{"formula": "atomistic model 4 of SiO2 on the basal planes of 4H-SiC", "case": "C atom (bonded to 1 O at 1.40 Å and 3 C at 1.63 to 1.67 Å; bonded to the added O; 0.9 Å into the 4H-SiC from the interface at the Si face (0001) of 4H-SiC) at a C dangling bond (backed by three C, a C on a Si site of the top layer) with added OH (charge 0; 0.2 Å into the amorphous SiO2 from the interface at the Si face (0001) of 4H-SiC) in a stack", "xc": "PBEsol ΔSCF on HSE06 geometries", "remark": "atoms' shifts narrowly missed their lab check; one small model of the interface", "change in the same atom's C 1s binding energy on introducing the defect [eV]": 1.45, "initial-state C 1s binding energy shift relative to the same atom in the defect-free structure [eV]": 1.49, "final-state contribution to the C 1s core-level shift relative to the same atom without the defect [eV]": -0.04}
{"formula": "gaseous CrO2F⁺", "case": "singlet, cation of: fluorodioxochromium", "xc": "ωB97X-D3(BJ)", "distance from the chromium centre to a ligand oxygen atom [angstrom]": 1.509, "chromium–fluorine distance [angstrom]": 1.667, "F-Cr-O bond angle [degrees]": 114, "angle between two Cr–O bonds [degrees]": 108}
{"formula": "Y-Pt-In compound YPtIn", "sg": "P-62m, No. 189", "case": "crystal structure from r2SCAN", "xc": "LAK", "ballistic conductance per unit area across the (0001) plane [×10¹⁵ S/m²]": 0.626, "ballistic conductance per unit area across the (10-10) plane [×10¹⁵ S/m²]": 0.376, "ballistic conductance per unit area across the (11-20) plane [×10¹⁵ S/m²]": 0.381, "ballistic conductance per unit area across the (10-11) plane [×10¹⁵ S/m²]": 0.612}
{"formula": "W4/Cu(100)", "case": "lowest-energy flat-lying configuration", "xc": "r2SCAN+rVV10", "minimum W–W distance within the cluster [angstrom]": 2.38, "distance to the nearest surface Cu atom [angstrom]": 2.53, "cluster charge by Bader (QTAIM) partitioning [e]": 0.74, "ms of the cluster (Hirshfeld, net) [μ_B]": 0.6, "E_adh, frozen free-cluster reference (positive = bound) [eV]": 10.68}
{"formula": "bare NiAl(110)", "case": "surface Al atom (bonded to 6 Ni and 4 Al, and to Cl of the adsorbate; level with the adsorbate-free surface's top heavy atom; one of 2 alike) beside reacted SOCl2 (split into OS (on Al and Ni) and 2 × Cl (on Al and Ni)), coverage 1.08 per nm²", "xc": "r2SCAN+rVV10", "remark": "other products may be lower", "minimum bond distance r_min(Al–Ni) [angstrom]": 2.42, "largest bond length d(Al–Ni) [angstrom]": 2.56, "length of the shortest aluminum–aluminum bond [angstrom]": 2.79, "longest Al-Al bond distance [angstrom]": 2.97, "surface–adsorbate Al–Cl bond length [angstrom]": 2.59}
{"formula": "Hf/N-terminated HfN(100) with an adlayer of N atoms", "case": "slab area 1.03 × 10⁻¹⁴ cm² per cell", "xc": "rev-vdW-DF2", "remark": "the surface itself rearranges; the program warned about an electronic state; may be far too high, as forms that rebuild the surface were set aside", "work function Φ at 5.8 nm⁻² [eV]": 5.38, "q_Bader per adsorbate (average, 5.8 nm⁻²) [e]": -1.17, "work function Φ at 7.8 nm⁻² [eV]": 4.73, "q_Bader per adsorbate (average, 7.8 nm⁻²) [e]": -1.13, "work function Φ at 9.7 nm⁻² [eV]": 5.01, "q_Bader per adsorbate (average, 9.7 nm⁻²) [e]": -1.11}
{"formula": "CaGaN", "sg": "P4/nmm", "case": "r2SCAN structure", "xc": "DFT-PBEsol", "ballistic conductance per unit area across the (001) plane [×10¹⁵ S/m²]": 0.153, "ballistic conductance per unit area across the (100) plane [×10¹⁵ S/m²]": 0.345, "ballistic conductance per unit area across the (110) plane [×10¹⁵ S/m²]": 0.358, "ballistic conductance per unit area across the (101) plane [×10¹⁵ S/m²]": 0.315, "ballistic conductance per unit area across the (111) plane [×10¹⁵ S/m²]": 0.344}
{"formula": "wurtzite GaN co-doped with Ca (8.33% of cation sites) and Hf (8.33% of cation sites)", "case": "0 GPa, Ga40Ca4Hf4N48 quasirandom supercell, single configuration", "xc": "DFT (LDA)", "remark": "not checked against measurements", "lattice constant a [angstrom]": 3.235, "c-axis lattice parameter [angstrom]": 5.183}
{"formula": "gas-phase dissociative ionization e⁻ + thiophene → C4H3S⁺ (SMILES [c]1ccsc1) + H + 2 e⁻", "xc": "PBE0-D3(BJ)//ωB97X-D3(BJ)", "remark": "not checked against measurements; a ground state's spin is unsure", "0 K thermochemical limit for the reaction [eV]": 13.55}
{"formula": "rhodium(III) iodide", "sg": "C2/m, No. 12", "xc": "r2SCAN+rVV10//rev-vdW-DF2", "remark": "not checked against measurements", "enthalpy of formation (from solid Rh and I₂ gas) [eV atom⁻¹]": -0.66}
{"formula": "brookite TiO2 with 4 La for Ti and 2 O vacancies in 8 formula units", "case": "stress-free P1 structure, lowest-energy arrangement identified", "xc": "r2SCAN+rVV10", "remark": "not checked against measurements; the brookite cell is probably only metastable; the brookite cell is partly reconstructed; the brookite cell's phonons weren't tested", "shortest lattice parameter [angstrom]": 5.602, "intermediate lattice parameter [angstrom]": 6.092, "length of the longest cell axis [angstrom]": 10.341, "V_cell/Z [Å^3]": 43.47, "largest atomic shift from an ideal position [angstrom]": 1.41}
{"formula": "NH3/fluorinated m-ZrO2(-111) (18.0 F nm⁻²)", "case": "associative (non-dissociative) adsorption at 0.75 nm⁻²", "xc": "rev-vdW-DF2//r2SCAN+rVV10", "remark": "not checked against measurements; the surface is metastable, as it has a lower form; a bond of the surface opens", "adsorption energy (negative if bound) [eV]": -1.20}
{"formula": "amorphous phase of Ir65Si35", "case": "from a melt-quench simulation", "xc": "r2SCAN on PBEsol geometries", "remark": "not fully relaxed; a learned potential made the glass", "approx. PDOS_Ir(EF)/ΣPDOS(EF) [%]": 97, "approx. PDOS_Si(EF)/ΣPDOS(EF) [%]": 3}
{"formula": "amorphous In-Ga-Zn oxide (In:Ga:Zn = 2:1:2)", "case": "O atom (bonded to 2 In and 2 Zn; 3.85 Å from the defect) at an O vacancy (charge +2; the missing O was bonded to 2 In, 1 Ga and 1 Zn; nearest metals Zn at 1.9 Å, Ga at 2.0 Å, In at 2.4 Å, In at 2.6 Å and Ga at 3.3 Å)", "xc": "DFT (r2SCAN)", "remark": "not checked against measurements; a learned potential made the glass; without the cell's charged background, about 0.2 eV higher per unit of positive charge; with the core hole its sign may differ", "O 1s BE shift (initial state only) vs. mean O BE of the defect-free film [eV]": -0.09, "O 1s binding energy shift without final-state effects, relative to the same atom in the absence of the defect [eV]": -0.01}
{"formula": "reaction Al(Me-amd)(C2H5)* → Al(Me-amd)* + C2H5* on Al-terminated RuAl(100)", "case": "Me-amd: N,N'-dimethylacetamidinate", "xc": "harmonic transition-state theory on r2SCAN+rVV10//rev-vdW-DF2", "remark": "the same calculation in rev-vdW-DF2 missed its lab check on barriers", "log10 k_fwd (s⁻¹) at 200 °C": 2.2, "log10 k_fwd (s⁻¹) at 300 °C": 4.2, "log10 k_fwd (s⁻¹) at 400 °C": 5.6, "base-10 logarithm of the per-site reverse rate constant in s⁻¹ at 300 °C and unit coverages": 8.1}
{"formula": "gas-phase reaction Al(C2H5)2I → AlH(C2H5)I + C2H4", "xc": "CCSD(T)//PBE0-D3(BJ)", "remark": "the same calculation in ωB97M-V missed its lab check on main-group barriers", "activation enthalpy of an individual reaction step at 298 K [kJ/mol]": 140.4}